Simulation summary

At the r2SCAN+rVV10 level, α-PbCl2-type manganese(II) fluoride (remark: not the ground state) shows a maximum atom-resolved spin moment of 4.479 μB. As measured, MnF2 (rutile, P42/mnm) has an ordered moment of 5 μB (for Mn).
According to r2SCAN+rVV10, Cs2ThCl6 (space group Fm-3m) has a heat of formation of -2.54 eV atom⁻¹. As measured, Cs2ThCl6 (P-3m1) has a formation enthalpy of -508.7 kcal/mol (298 K, solution calorimetry).
According to DFT (PBEsol), orthorhombic Rh₂AuIr₁₃ (space group Pmma) (middle pair) (remark: doubtful) has a pair interaction energy E_int (negative values indicate attraction) of -0.032 eV.
According to DFT (LDA), a (110)-oriented tetragonal Sc₂SbTe surface (space group P4/mmm) (11.6 Å slab) has a density of electronic states g(E) within roughly 0.2 eV on either side of the Fermi level of 0.581 states/eV per atom.
At the DFT (r2SCAN) level, Y-site Hf in rhombohedral CuY₂Se (space group R-3m) (substitution level 1/14) shows a density of electronic states g(E) within roughly 0.4 eV on either side of the Fermi level of 0.656 states/eV per atom.
At the DFT (PBEsol) level, orthorhombic ZrCu₃NaTe₂S₂ (space group Cmm2) shows a ⟨ε∞⟩ of 7.974 and a directionally averaged long-wavelength refractive index of 2.824.
According to HSE12s, a (110) thin film of FeNi (approx. thickness: 10 Å, orientation: {110} (parent cubic basis), substitution: Co for outermost Fe) has a calculated band gap Eg of 0.00 eV.
At the hybrid DFT (HSE06) level, a neutral Ni-on-Ge antisite defect in tetragonal NiLaGeN (space group P4/nmm) (relative to the pure elements, supercell of 32 atoms) (remark: doubtful: it includes the strain energy of another functional's geometry) shows a defect formation energy of 1.66 eV.
According to PET-MAD-S 1.6 (machine-learned potential), a (100)-oriented tetragonal Ta₂HfGe₂ surface (space group P4/mbm) (10.4 Å slab) has a specific surface energy of 2.35 J/m^2.
At the r2SCAN+rVV10 level, Ta-site Y (site 2 of 2) in monoclinic tantalum triselenide (TaSe₃) (space group P2₁/m) (substitution level 1/8) shows an energy of substitution of -1.27 eV.
At the DFT (r2SCAN) level, a (0001)-oriented trigonal RhRu₄ surface (space group P-3m1) (21.3 Å slab) shows a workfunction of 5.06 eV.
At the hybrid DFT (HSE06) level, Pd-site Zn in orthorhombic PdTiSi (space group Pnma) (x_Zn = 12.5%) shows a calculated HOMO-LUMO gap of 0.000 eV.